Q: What does PBE give for HfC (Fm-3m, No. 225) (lattice parameters set to NbC values)?
A: The incompressibility is 363 GPa.
As measured, unstrained HfC (B1 NaCl, Fm-3m) has a bulk modulus of 242 GPa (298 K).

Task: estimate the PBE result for MnPtTe2 (P-3m1, No. 164).
Answer: cell volume per atom 22.1 Å³/atom